TO phonon: theory against experiment

cubic EuF2
- calculated, revPBE+D3: 162 cm⁻¹
- calculated, LDA: 196 cm⁻¹
- calculated, RPBE: 137 cm⁻¹
- calculated, r2SCAN: 186 cm⁻¹
- calculated, PBEsol: 175 cm⁻¹
- calculated, PBE: 159 cm⁻¹
- calculated, HSE06: 177 cm⁻¹
- calculated, PBE0: 179 cm⁻¹
- experiment: 194 cm⁻¹ (fluorite, 298 K)

3C-SiC
- calculated, PBE+D3: 794 cm⁻¹
- calculated, LDA: 798 cm⁻¹
- calculated, rVV10: 764 cm⁻¹
- calculated, PBE: 775 cm⁻¹
- calculated, PBE0: 811 cm⁻¹
- calculated, vdW-DF3-opt2: 781 cm⁻¹
- calculated, PBEsol: 787 cm⁻¹
- calculated, r2SCAN: 799 cm⁻¹
- experiment: 794 cm⁻¹ (zincblende, 298 K)
- experiment: 796 cm⁻¹ (3C, bulk value)
- experiment: 793 cm⁻¹ (3C (zincblende), inelastic X-ray scattering)

diamond cubic Sn
- calculated, PBEsol: 180 cm⁻¹
- calculated, PBE: 172 cm⁻¹
- calculated, vdW-DF-cx: 180 cm⁻¹
- calculated, B3LYP: 183 cm⁻¹
- calculated, PBE0: 193 cm⁻¹
- calculated, HSE06: 194 cm⁻¹
- calculated, PET-OMAD, harmonic, on a structure that the potential relaxed and DFT didn't: 183 cm⁻¹
- calculated, LDA: 185 cm⁻¹
- experiment: 197 cm⁻¹ (α, 300 K)
- experiment: 6 THz, or 200 cm⁻¹ (α (diamond type))
- experiment: 5.897 THz, or 196.7 cm⁻¹ (α (diamond))

YbTe (Fm-3m)
- calculated, PBE: 111 cm⁻¹
- calculated, BEEF-vdW: 98.2 cm⁻¹
- calculated, PBE0: 103 cm⁻¹
- calculated, r2SCAN: 116 cm⁻¹
- calculated, LDA: 133 cm⁻¹
- calculated, PBEsol: 125 cm⁻¹
- calculated, MS2: 128 cm⁻¹
- calculated, HSE06: 103 cm⁻¹
- experiment: 98 cm⁻¹ (IR)